compound; functional; remark; result
cubic LaRh2(100)/orthorhombic chrome carbide (001) junction; r²SCAN+rVV10; -; "work of separation per unit area 3.70 J m⁻²; shortest distance across the interface 2.13 Å; ΔΦ (LaRh2 relative to Cr3C2) -0.80 eV"
nickel monoaluminide (110)/tantalum(V) nitride (011) stack; r²SCAN+rVV10; this method failed its lab check; "interface separation energy 1.68 J m⁻²; Wad (capped at 2γ_metal) 1.68 J m⁻²; Young–Dupré contact angle 99 deg"
orthorhombic strontium pyroniobate (010)/cubic germanium(110) junction; r²SCAN+rVV10; -; "work of separation per unit area 0.77 J m⁻²; shortest distance across the interface 1.99 Å; potential step due to the interface dipole -1.04 eV"
cubic ZrRh3(100)/cubic niobium-tin(100) junction; r²SCAN+rVV10; -; "work of separation per unit area 4.66 J m⁻²; shortest distance across the interface 2.45 Å; ΔΦ (ZrRh3 relative to Nb3Sn) 1.16 eV"
cubic Co2MnSi(111)/Co2Si-type dinickel germanide (100) junction; r²SCAN+rVV10; -; "work of separation per unit area 4.47 J m⁻²; shortest distance across the interface 2.33 Å; ΔΦ (Co2MnSi relative to Ni2Ge) -0.70 eV"
cubic TiW(110) [bcc (110)]/tetragonal MgAs4(100) junction; r²SCAN+rVV10; this method failed a lab check: work of separation; work of separation per unit area 2.28 J m⁻²
nickel monoaluminide (110)/scandium oxide (110) stack; r²SCAN+rVV10; this method failed a lab check: a work of adhesion's change between two substrates; "interface separation energy 1.11 J m⁻²; Wad (capped at 2γ_metal) 1.11 J m⁻²; Young–Dupré contact angle 117 deg"
body-centered cubic tungsten(100)/post-perovskite CaPtO3(011) junction; r²SCAN+rVV10; this method failed a lab check: work of separation; work of separation per unit area 5.65 J m⁻²
Fm-3m HfO2(111) on Fd-3m Ge(111); r²SCAN+rVV10; -; "work of separation per unit area 0.84 J m⁻²; shortest distance across the interface 1.93 Å; potential step due to the interface dipole -0.50 eV"
F-43m CuI(110) on I-42d CdSnP2(110); r²SCAN+rVV10; -; "work of separation per unit interface area 1.02 J m⁻²; minimum film–substrate interatomic distance 2.18 Å; interface dipole barrier -0.12 eV"
Cmcm V2B3(111) on P4/mmm PdHg(110); r²SCAN+rVV10; -; "work of separation per unit area 2.36 J m⁻²; shortest distance across the interface 2.08 Å; ΔΦ (V2B3 relative to PdHg) 0.34 eV"
ruthenium aluminide (110)/iridium monosilicide (011) stack; r²SCAN+rVV10; this method failed its lab check; "interface separation energy 4.17 J m⁻²; Wad (capped at 2γ_metal) 4.17 J m⁻²; Young–Dupré contact angle 57 deg"
tungsten(110)/hafnium monosilicide (111) stack; r²SCAN+rVV10; -; "interface separation energy 4.49 J m⁻²; Wad (capped at 2γ_metal) 4.49 J m⁻²; Young–Dupré contact angle 81 deg; interfacial spacing d 1.68 Å"
Pnma Ni2Si(001) on P3121 GaAsO4(01-12); r²SCAN+rVV10; this method failed a lab check: work of separation; work of separation per unit area 1.26 J m⁻²
thallium(0001)/zinc blende-type silicon carbide (110) stack; r²SCAN+rVV10; this method failed its lab check; "interface separation energy 1.24 J m⁻²; Wad (capped at 2γ_metal) 0.94 J m⁻²; Young–Dupré contact angle 0 deg"
tetragonal barium calcium tungstate (001)/tetragonal BaZrN2(001) junction; r²SCAN+rVV10; -; "work of separation per unit area 2.52 J m⁻²; shortest distance across the interface 2.03 Å; potential step due to the interface dipole 1.97 eV"